We ran r2SCAN meta-GGA on the Σ83 (735)[11-2] symmetric tilt grain boundary in rock-salt TaC (remark: not checked against measurements) and found that its separation energy is 3.96 J/m². We ran r2SCAN on r2SCAN+rVV10 geometries on an O atom (bonded to C; one of 3 alike) of intact adsorbed W(CO)6 on Ru(0001)-(2×2) with 0.25 ML of O in hcp sites (surface concentration Γ = 0.99 nm⁻²) (remark: at best metastable, as a reacted form is lower) and found that its ground-state QTAIM charge of O is -1.10 e, its final-state Bader charge of O, including the core-hole charge is -0.72 e and its Bader electrons gained by the adsorbate upon core-hole creation (overestimates the charge transfer) is 0.90. We ran LAK on r2SCAN geometries on an O atom (bonded to 2 In, 1 Ga and 1 Zn; 3.74 Å from the defect) at an O vacancy holding one H (charge +1; as H on metal; the missing O was bonded to 3 In and 1 Zn; nearest metals Zn at 1.8 Å, In at 2.2 Å, In at 2.3 Å, In at 2.5 Å and In at 3.6 Å) in amorphous In-Ga-Zn oxide (In:Ga:Zn = 5:1:3) (remark: such values missed their lab check; a learned potential made the glass) and found that its NQCC C_Q for ¹⁷O is -1.25 MHz. When the Cr_Ga defect in β-Ga2O3 in C2/m (charge +1, spin 1, on the Ga site with 6 O at a mean 2.00 Å, about Cs symmetry, nucleus: Ga with 4 O at 1.83 to 1.89 Å, 3.44 Å from the atom with the most spin, mean of 2 alike) is calculated with HSE06 hybrid DFT (remark: the isotropic part lacks core polarization), the smallest-magnitude principal value of the ⁶⁹Ga hyperfine tensor is 3.84 MHz, the ⁶⁹Ga A-tensor eigenvalue of intermediate magnitude is 4.01 MHz and the principal value of A(⁶⁹Ga) with the greatest magnitude is 5.80 MHz. We ran DFT (PBEsol) on the Al atom at a Σ9 [1-10] asymmetric tilt boundary with (111)/(-1-15) boundary planes in fcc Cu (A = 1.00 nm² per solute) (remark: only its sign in r2SCAN was checked against measurements) and found that its effect of solute on work of separation, per solute atom, Rice-Wang (positive = cohesion-enhancing, negative = embrittling), ground-state solute site on either fracture surface is 0.01 eV. When a surface Ge atom (bonded to 3 Ge, and to N of the adsorbate; 0.5 Å below the adsorbate-free surface's top heavy atom) beside intact adsorbed SiMe3(NMe2) on bare Ge(100), with buckled dimers (p(2×2)) (coverage 0.78 per nm²) is calculated with HSE06 ΔSCF on r2SCAN+rVV10 geometries (remark: its lab check passed, but had no case like this; a 3p hole stands in for the 3d one), the EB(Ge 3d5/2) (adsorbate-free surface E_vac = 0, calibrated to one experimental line) is 34.24 eV and the XPS chemical shift of Ge 3d5/2 from the substrate component is 0.42 eV. When a Zn atom (neighbours O at 1.96, 2.04, 2.12 and 2.19 Å; H at 1.70 Å; nearest metal Zn at 2.86 Å; 1.7 Å from the defect) at interstitial H (charge 0; as H on metal; nearest metals Zn at 1.7 Å, Zn at 1.7 Å, Zn at 2.6 Å, Zn at 3.3 Å and Ga at 3.4 Å) in amorphous phase of In-Ga-Zn-O with 1:3:6 cation stoichiometry is calculated with r2SCAN meta-GGA (remark: a learned potential made the glass; the structure isn't a minimum in HSE06; this form is never the stable one in HSE06), the integrated s spin density within the atom's PAW sphere is 0.008 electrons, the spin-up minus spin-down p occupancy of the atom's PAW sphere is 0.011 electrons and the on-site d spin population (PAW sphere) is 0.023 electrons. We ran PBE0-D3(BJ)//ωB97X-D3(BJ) on the gas-phase dissociative electron attachment e⁻ + Ni(CO)3(NCMe) → Ni(CO)3⁻ + MeCN (NCMe: acetonitrile) (remark: not checked against measurements; the double hybrid and the other functionals disagree) and found that its minimum energy thermochemically required for the reaction at 0 K is -0.60 eV. When the Y_B defect in cubic BN in F-43m is calculated with DD-RSH-CAM (remark: not converged with the cell's size), the emission FWHM at 300 K for electron capture in charge state +1 is 0.71 eV. When the metal atom (of those within 4 Å) whose 1s level changes most at interstitial H (charge +1) in amorphous phase of In-Ga-Zn-O with 5:1:6 cation stoichiometry is calculated with LAK ΔSCF on r2SCAN geometries (remark: not checked against measurements; a learned potential made the glass; some sites include a lasting rearrangement of the glass), the In 3d binding energy shift scatter (1σ, 8 sites where the selected atom is In) is 0.33 eV and the Zn 2p binding energy shift scatter (1σ, 8 sites where the selected atom is Zn) is 0.35 eV. When gaseous BiPh2⁺ (cation of: diphenylbismuth) is calculated with ωB97M-V//ωB97X-D3(BJ), the spin multiplicity of the ground state is 1. When a 2-atom Pd cluster on α-cristobalite SiO2(101) with 4.9 single silanols per nm² (lowest flat-lying form) is calculated with r2SCAN+rVV10, the smallest Pd-Pd separation within the cluster is 2.54 Å, the d_min to surface H is 1.85 Å, the sum of the Bader charges of the cluster atoms is 0.01 e, the ms of the cluster (Hirshfeld, net) is 0.0 Bohr magnetons and the cluster–support adhesion energy, E_adh (gas-phase cluster fixed in the adsorbed geometry as reference, positive for binding) is 1.91 eV.